As2 Ga6 P3 Sb1 (space group #8), +2% biaxial strain in the (010) plane / BLYP+D3 / strain energy 8.134 meV per atom / average in-plane stress (tensile positive) 2.655 GPa
ordered W0.75Mo0.25S2 (space group #187), -4.5% biaxial strain in the (0001) plane, other dimensions held / PBE+D3(BJ) / strain energy 74.30 meV per atom / average in-plane stress (tensile positive) -16.47 GPa
Au1 Cu1 Sb1 (space group #25), -0.5% biaxial strain in the (001) plane / PET-OMAD-S (machine-learned potential) / strain energy 0.142 meV per atom / average in-plane stress (tensile positive) -0.268 GPa
4H-Ge (space group P63/mmc), +4.5% biaxial strain in the (0001) plane, other dimensions held / CHGNet 0.3.0 (machine-learned potential) / strain energy 27.32 meV per atom / average in-plane stress (tensile positive) 3.889 GPa